With RPBE//rev-vdW-DF2, we obtain for the reaction 1/2 [RhCl(CO)2]2(g) + 1/4 N2H4(g) → Rh(s) + 2 CO(g) + 1/4 N2(g) + HCl(g) (remark: this method missed its lab check, putting depositions too far uphill) an electronic energy of reaction of 1.56 eV, a ΔG at 200 °C with each gas at 1 bar of -0.32 eV, a ΔG at 300 °C with each gas at 1 bar of -0.66 eV and a ΔG at 400 °C with each gas at 1 bar of -1.00 eV.
With optB88-vdW//rev-vdW-DF2, we obtain for the reaction 2 Ni(CH2CHCH2)Cp(g) + SiCl4(g) + 4 H2(g) → Ni2Si(s) + 2 CpH(g) + 2 CH3CHCH2(g) + 4 HCl(g) (remark: this method missed its lab check, putting depositions too far uphill) an electronic energy of reaction of -0.38 eV, a ΔG at 200 °C with each gas at 1 bar of -1.27 eV, a ΔG at 300 °C with each gas at 1 bar of -1.52 eV and a ΔG at 400 °C with each gas at 1 bar of -1.76 eV.
With optB88-vdW//rev-vdW-DF2, we obtain for W(CH3)6(g) + 2 SiH2I2(g) → WSi2(s) + 6 CH3(g) + 4 HI(g) (remark: this method missed its lab check, putting depositions too far uphill) an electronic energy of reaction of 9.27 eV, a ΔG at 200 °C with each gas at 1 bar of 3.76 eV, a ΔG at 300 °C with each gas at 1 bar of 2.77 eV and a ΔG at 400 °C with each gas at 1 bar of 1.79 eV.
Calculations on the reaction 5 MoO2Cl2(g) + 22 SiHCl3(g) → Mo5Si3(s) + 19 SiCl4(g) + H2(g) + 10 H2O(g) with optB88-vdW//rev-vdW-DF2 (remark: this method missed its lab check, putting depositions too far uphill) yield an electronic energy of reaction of -5.77 eV, a ΔG at 200 °C with each gas at 1 bar of -4.25 eV, a ΔG at 300 °C with each gas at 1 bar of -4.22 eV and a ΔG at 400 °C with each gas at 1 bar of -4.18 eV.
With optB88-vdW//rev-vdW-DF2, we obtain for the overall reaction Mo(C6H6)2(g) + 4 SiH3Cl(g) = MoSi2(s) + 2 C6H6(g) + 2 SiCl2(g) + 6 H2(g) (remark: this method missed its lab check, putting depositions too far uphill) an electronic energy of reaction of -0.33 eV, a ΔG at 200 °C with each gas at 1 bar of -3.49 eV, a ΔG at 300 °C with each gas at 1 bar of -4.09 eV and a ΔG at 400 °C with each gas at 1 bar of -4.70 eV.
Calculations on the reaction MoO2(acac)2(g) + 2 Si2H6(g) → Mo(s) + 2 CH3CCC(CH3)O(g) + 4 SiO(g) + 7 H2(g) (acac: acetylacetonate) with RPBE//rev-vdW-DF2 (remark: this method missed its lab check, putting depositions too far uphill) yield an electronic energy of reaction of 8.69 eV, a ΔG at 200 °C with each gas at 1 bar of 1.15 eV, a ΔG at 300 °C with each gas at 1 bar of -0.26 eV and a ΔG at 400 °C with each gas at 1 bar of -1.66 eV.
Calculations on the reaction TaCp(CO)4(g) + 2 SiH3N(CH3)2(g) → TaSi2(s) + 2 CH3NCH2(g) + 5/3 CH3CCH(g) + 4 CO(g) + 19/6 H2(g) with optB88-vdW//rev-vdW-DF2 (remark: this method missed its lab check, putting depositions too far uphill) yield an electronic energy of reaction of 7.53 eV, a ΔG at 200 °C with each gas at 1 bar of 1.63 eV, a ΔG at 300 °C with each gas at 1 bar of 0.54 eV and a ΔG at 400 °C with each gas at 1 bar of -0.55 eV.
With r2SCAN+rVV10//rev-vdW-DF2, we obtain for the reaction 7 Al(CH3CH(CH2)CH3)3(g) + TiBr4(g) → Al3Ti(s) + 4 Al(CH3CH(CH2)CH3)2Br(g) + 13 CH3C(CH2)CH3(g) + 13/2 H2(g) (remark: this method missed its lab check, putting depositions too far uphill) an electronic energy of reaction of 8.57 eV, a ΔG at 200 °C with each gas at 1 bar of -4.31 eV, a ΔG at 300 °C with each gas at 1 bar of -6.60 eV and a ΔG at 400 °C with each gas at 1 bar of -8.91 eV.
With RPBE//rev-vdW-DF2, we obtain for the reaction Ru(dmbd)(CO)3(g) + 3 H2(g) → Ru(s) + 2 C2H4(g) + 3 CO(g) + 2 CH4(g) (dmbd: 2,3-dimethylbutadiene) (remark: this method missed its lab check, putting depositions too far uphill) an electronic energy of reaction of 0.81 eV, a ΔG at 200 °C with each gas at 1 bar of -1.45 eV, a ΔG at 300 °C with each gas at 1 bar of -1.95 eV and a ΔG at 400 °C with each gas at 1 bar of -2.43 eV.
Calculations on the reaction 3 RhCp(CO)2(g) + 4 SiH3N(CH3)2(g) → Rh3Si4(s) + 3 CpH(g) + 4 CH3NCH2(g) + 6 CO(g) + 13/2 H2(g) with rev-vdW-DF2 (remark: this method missed its lab check, putting depositions too far uphill) yield an electronic energy of reaction of 4.34 eV, a ΔG at 200 °C with each gas at 1 bar of -4.38 eV, a ΔG at 300 °C with each gas at 1 bar of -5.98 eV and a ΔG at 400 °C with each gas at 1 bar of -7.57 eV.
Calculations on the reaction Ni(Me-amd)2(g) + 2 SiH4(g) → NiSi2(s) + 2 CH3NC(CH3)NCH2(g) + 5 H2(g) (Me-amd: N,N'-dimethylacetamidinate) with RPBE//rev-vdW-DF2 (remark: this method missed its lab check, putting depositions too far uphill) yield an electronic energy of reaction of 0.52 eV, a ΔG at 200 °C with each gas at 1 bar of -2.24 eV, a ΔG at 300 °C with each gas at 1 bar of -2.72 eV and a ΔG at 400 °C with each gas at 1 bar of -3.21 eV.
Calculations on the reaction Ru(EtCp)2(g) → Ru(s) + 19/2 C(s) + 9/2 CH4(g) with RPBE//rev-vdW-DF2 (remark: this method missed its lab check, putting depositions too far uphill) yield an electronic energy of reaction of -3.83 eV, a ΔG at 200 °C with each gas at 1 bar of -6.12 eV, a ΔG at 300 °C with each gas at 1 bar of -6.54 eV and a ΔG at 400 °C with each gas at 1 bar of -6.95 eV.
Calculations on the reaction NbH3Cp2(g) + Si2Cl6(g) + 5/2 H2(g) → NbSi2(s) + 2 CpH(g) + 6 HCl(g) with optB88-vdW//rev-vdW-DF2 (remark: this method missed its lab check, putting depositions too far uphill) yield an electronic energy of reaction of 4.47 eV, a ΔG at 200 °C with each gas at 1 bar of 1.94 eV, a ΔG at 300 °C with each gas at 1 bar of 1.40 eV and a ΔG at 400 °C with each gas at 1 bar of 0.88 eV.
Calculations on the reaction 4/3 Al(N(CH3)2)3(g) + 1/2 [RhCl(PF3)2]2(g) → RhAl(s) + 1/3 AlCl3(g) + 2 PF3(g) + 4 CH3NCH2(g) + 2 H2(g) with r2SCAN+rVV10//rev-vdW-DF2 (remark: this method missed its lab check, putting depositions too far uphill) yield an electronic energy of reaction of 4.61 eV, a ΔG at 200 °C with each gas at 1 bar of -0.99 eV, a ΔG at 300 °C with each gas at 1 bar of -1.98 eV and a ΔG at 400 °C with each gas at 1 bar of -2.97 eV.
With RPBE//rev-vdW-DF2, we obtain for the reaction Ru(C6H6)(chd)(g) + AlCl3(g) + 1/2 H2(g) → RuAl(s) + 2 C6H6(g) + 3 HCl(g) (chd: 1,3-cyclohexadiene) (remark: this method missed its lab check, putting depositions too far uphill) an electronic energy of reaction of 0.29 eV, a ΔG at 200 °C with each gas at 1 bar of -1.54 eV, a ΔG at 300 °C with each gas at 1 bar of -1.88 eV and a ΔG at 400 °C with each gas at 1 bar of -2.22 eV.
Calculations on the reaction 5 CoSi(s) + Co(acac)2(g) → 3 Co2Si(s) + 2 SiO2(s) + 13/2 C(s) + 7/2 CH4(g) (acac: acetylacetonate) with r2SCAN+rVV10//rev-vdW-DF2 (remark: this method missed its lab check, putting depositions too far uphill) yield an electronic energy of reaction of -11.28 eV, a ΔG at 200 °C with each gas at 1 bar of -12.47 eV, a ΔG at 300 °C with each gas at 1 bar of -12.67 eV and a ΔG at 400 °C with each gas at 1 bar of -12.86 eV.
Calculations on the reaction 16/3 RuAl(s) + Ru(Me-amd)2(CO)2(g) → 2/3 Al2O3(s) + 4 AlN(s) + 19/3 Ru(s) + 11/2 C(s) + 9/2 CH4(g) (Me-amd: N,N'-dimethylacetamidinate) with RPBE//rev-vdW-DF2 (remark: this method missed its lab check, putting depositions too far uphill) yield an electronic energy of reaction of -12.39 eV, a ΔG at 200 °C with each gas at 1 bar of -13.64 eV, a ΔG at 300 °C with each gas at 1 bar of -13.82 eV and a ΔG at 400 °C with each gas at 1 bar of -13.97 eV.
Calculations on the reaction 2 Ru(acac)2(CO)2(g) + 8 H2(g) + 3 SiH4(g) → Ru2Si3(s) + 10 C2H4(g) + 4 CO(g) + 8 H2O(g) (acac: acetylacetonate) with r2SCAN+rVV10//rev-vdW-DF2 (remark: this method missed its lab check, putting depositions too far uphill) yield an electronic energy of reaction of 2.36 eV, a ΔG at 200 °C with each gas at 1 bar of -4.08 eV, a ΔG at 300 °C with each gas at 1 bar of -5.67 eV and a ΔG at 400 °C with each gas at 1 bar of -7.21 eV.
Calculations on the reaction 4/3 RhAl(s) + RhCp(CO)2(g) → 2/3 Al2O3(s) + 7/3 Rh(s) + 23/4 C(s) + 5/4 CH4(g) with RPBE//rev-vdW-DF2 (remark: this method missed its lab check, putting depositions too far uphill) yield an electronic energy of reaction of -4.88 eV, a ΔG at 200 °C with each gas at 1 bar of -4.30 eV, a ΔG at 300 °C with each gas at 1 bar of -4.18 eV and a ΔG at 400 °C with each gas at 1 bar of -4.06 eV.
With optB88-vdW//rev-vdW-DF2, we obtain for the reaction 3 IrCl(CO)3(g) + 13 SiH2I2(g) → Ir3Si5(s) + 13/2 SiI4(g) + 3/2 SiCl2(g) + 9 CO(g) + 13 H2(g) (remark: this method missed its lab check, putting depositions too far uphill) an electronic energy of reaction of 0.33 eV, a ΔG at 200 °C with each gas at 1 bar of -7.45 eV, a ΔG at 300 °C with each gas at 1 bar of -8.88 eV and a ΔG at 400 °C with each gas at 1 bar of -10.32 eV.
With rev-vdW-DF2, we obtain for the reaction TiCpCl3(g) + 10 SiHCl3(g) → TiSi2(s) + 7 SiCl4(g) + SiCl2(g) + 5/2 C2H4(g) + H2(g) + 3 HCl(g) (remark: this method missed its lab check, putting depositions too far uphill) an electronic energy of reaction of 4.56 eV, a ΔG at 200 °C with each gas at 1 bar of 2.85 eV, a ΔG at 300 °C with each gas at 1 bar of 2.48 eV and a ΔG at 400 °C with each gas at 1 bar of 2.11 eV.
With r2SCAN+rVV10//rev-vdW-DF2, we obtain for the reaction Ir(acac)3(g) + SiH2Cl2(g) → IrSi(s) + 3/2 CH3CHCH2(g) + 3 CH2CO(g) + 3/2 C2H4(g) + 3/2 CO2(g) + 2 HCl(g) (acac: acetylacetonate) (remark: this method missed its lab check, putting depositions too far uphill) an electronic energy of reaction of 5.75 eV, a ΔG at 200 °C with each gas at 1 bar of -0.74 eV, a ΔG at 300 °C with each gas at 1 bar of -1.95 eV and a ΔG at 400 °C with each gas at 1 bar of -3.15 eV.
Calculations on the reaction 2 Co(Me-amd)2(g) + 11 AlH3(N(CH3)3)(g) → Co2Al9(s) + 2 AlH2(Me-amd)(g) + 11 N(CH3)3(g) + 2 CH3CN(g) + 2 HCN(g) + 31/2 H2(g) + 2 CH4(g) (Me-amd: N,N'-dimethylacetamidinate) with optB88-vdW//rev-vdW-DF2 (remark: this method missed its lab check, putting depositions too far uphill) yield an electronic energy of reaction of -1.65 eV, a ΔG at 200 °C with each gas at 1 bar of -15.71 eV, a ΔG at 300 °C with each gas at 1 bar of -18.35 eV and a ΔG at 400 °C with each gas at 1 bar of -21.01 eV.
Calculations on the reaction 8 Al(CH3CH(CH2)CH3)3(g) + TaI5(g) → Al3Ta(s) + 5 Al(CH3CH(CH2)CH3)2I(g) + 14 CH3C(CH2)CH3(g) + 7 H2(g) with RPBE//rev-vdW-DF2 (remark: this method missed its lab check, putting depositions too far uphill) yield an electronic energy of reaction of 2.86 eV, a ΔG at 200 °C with each gas at 1 bar of -11.31 eV, a ΔG at 300 °C with each gas at 1 bar of -13.85 eV and a ΔG at 400 °C with each gas at 1 bar of -16.39 eV.
Calculations on the reaction Ni(Me-amd)2(g) + 5 AlH3(N(CH3)3)(g) → NiAl3(s) + 2 AlH2(Me-amd)(g) + 5 N(CH3)3(g) + 11/2 H2(g) (Me-amd: N,N'-dimethylacetamidinate) with rev-vdW-DF2 (remark: this method missed its lab check, putting depositions too far uphill) yield an electronic energy of reaction of -3.79 eV, a ΔG at 200 °C with each gas at 1 bar of -8.02 eV, a ΔG at 300 °C with each gas at 1 bar of -8.83 eV and a ΔG at 400 °C with each gas at 1 bar of -9.65 eV.
With optB88-vdW//rev-vdW-DF2, we obtain for the reaction Ir(EtCp)(cod)(g) + Al(CH3)3(g) → IrAl(s) + 18/7 cyclo[C(CCH2)CHCHCHCH](g) + 51/7 H2(g) (cod: 1,5-cyclooctadiene) (remark: this method missed its lab check, putting depositions too far uphill) an electronic energy of reaction of 6.84 eV, a ΔG at 200 °C with each gas at 1 bar of 0.34 eV, a ΔG at 300 °C with each gas at 1 bar of -0.70 eV and a ΔG at 400 °C with each gas at 1 bar of -1.75 eV.
Calculations on the reaction NiCp2(g) + 2 SiH3Cl(g) → NiSi(s) + 2 CpH(g) + SiCl2(g) + 2 H2(g) with rev-vdW-DF2 (remark: this method missed its lab check, putting depositions too far uphill) yield an electronic energy of reaction of -0.81 eV, a ΔG at 200 °C with each gas at 1 bar of -2.01 eV, a ΔG at 300 °C with each gas at 1 bar of -2.26 eV and a ΔG at 400 °C with each gas at 1 bar of -2.50 eV.
Calculations on the reaction Ir(MeCp)(cod)(g) + 75/2 H2O2(g) → Ir(s) + 14 CO2(g) + 47 H2O(g) (cod: 1,5-cyclooctadiene) with RPBE//rev-vdW-DF2 (remark: this method missed its lab check, putting depositions too far uphill) yield an electronic energy of reaction of -119.53 eV, a ΔG at 200 °C with each gas at 1 bar of -135.10 eV, a ΔG at 300 °C with each gas at 1 bar of -138.18 eV and a ΔG at 400 °C with each gas at 1 bar of -141.17 eV.
Calculations on the reaction 6 Al(CH3CH(CH2)CH3)3(g) + Ru(CO)5(g) → RuAl6(s) + 9 CH3CH(CH3)CH3(g) + 9 CH3C(CH2)CH3(g) + 5 CO(g) with optB88-vdW//rev-vdW-DF2 (remark: this method missed its lab check, putting depositions too far uphill) yield an electronic energy of reaction of 2.04 eV, a ΔG at 200 °C with each gas at 1 bar of -9.92 eV, a ΔG at 300 °C with each gas at 1 bar of -12.25 eV and a ΔG at 400 °C with each gas at 1 bar of -14.54 eV.
With rev-vdW-DF2, we obtain for the reaction 7/12 NbSi2(s) + SiH3N(CH3)2(g) → 1/4 Si3N4(s) + 7/12 NbC(s) + 17/12 SiC(s) + 9/2 H2(g) (remark: not checked against measurements) an electronic energy of reaction of -1.66 eV, a ΔG at 200 °C with each gas at 1 bar of -3.95 eV, a ΔG at 300 °C with each gas at 1 bar of -4.28 eV and a ΔG at 400 °C with each gas at 1 bar of -4.62 eV.
With rev-vdW-DF2, we obtain for the reaction CoH(PF3)4(g) + Al(C2H5)3(g) → CoAl(s) + 4 PF3(g) + 3 C2H4(g) + 2 H2(g) (remark: this method missed its lab check, putting depositions too far uphill) an electronic energy of reaction of 3.54 eV, a ΔG at 200 °C with each gas at 1 bar of -1.87 eV, a ΔG at 300 °C with each gas at 1 bar of -2.85 eV and a ΔG at 400 °C with each gas at 1 bar of -3.82 eV.
Calculations on the reaction Ti(CH3CH(CH3)O)4(g) + Al(CH3CH(CH2)CH3)3(g) → TiAl(s) + 47/16 CH3C(CH2)CH3(g) + 15/4 CH3CH(CH3)OH(g) + 1/4 CH3CHCH2(g) + 1/4 CO(g) with rev-vdW-DF2 (remark: this method missed its lab check, putting depositions too far uphill) yield an electronic energy of reaction of 6.20 eV, a ΔG at 200 °C with each gas at 1 bar of 2.05 eV, a ΔG at 300 °C with each gas at 1 bar of 1.25 eV and a ΔG at 400 °C with each gas at 1 bar of 0.45 eV.